Simulation summary

According to PBEsol, ScAlN2 (space group Pmmn) has an a-axis lattice constant of 3.004 Å, a lattice parameter b of 4.361 Å, a unit cell dimension c of 5.995 Å, a mass per unit volume of 4.227 g/cm3, a mean nearest-neighbor separation of 2.074 Å and a shortest interatomic distance of 2.028 Å. According to SevenNet-l3i5 (machine-learned potential), a Sb atom occupying a Te lattice site in a sheet of Hf3S5Te (1 out of 4) has a ΔE_sub of 1.56 eV. According to LDA, the (11-20) TiCu surface (space group P-6m2) (t_film = 6.6 Å) (remark: doubtful: it includes the strain energy of another functional's geometry) has a surface energy of 2.22 J/m^2. At the PBE level, a sheet of CdCl2 (space group R-3m) (4 layers) shows a CBM depth below vacuum of 4.37 eV. According to PBEsol, ZrTiSi2 (space group Pmn21) has a minimum optical phonon frequency ω_min at the Γ point (imaginary modes negative) of 159.7 cm^-1. At the HSE06@PBE level, a (11-20) thin film of In2GaAs3 (roughly 11 Å in thickness, a {110} face of the cubic parent, outermost arsenic substituted with antimony) shows a valence band maximum below the vacuum level of 5.03 eV. At the PBEsol+SOC level, the (110) TaAs surface (space group I41md) (t_film = 7.3 Å) shows a WF of 4.33 eV. At the PBE level, the neutral Mg vacancy in MgScB4 (space group Pmmm) (24-atom cell, chemical potentials of the pure elements) (remark: doubtful: it includes the strain energy of another functional's geometry) shows a ΔEf of 2.63 eV.